Computed values

According to r2SCAN meta-GGA, PrDyS3 (space group Pnma) has an average electron effective mass of 0.40 m₀.

At the r2SCAN meta-GGA level, CaLaMgTaO6 (space group Pc, no. 7) shows an average electron effective mass of 2.60 m₀.